Calculated properties

According to DFT (r2SCAN), rhombohedral ordered Cs0.5Rb0.5NbO3 (R3m, No. 160) has a net magnetic moment μ of 0.00 Bohr magnetons per atom.
According to DFT (r2SCAN), Li3MgB4 (P-6m2) has a net magnetic moment μ of 0.00 Bohr magnetons per atom.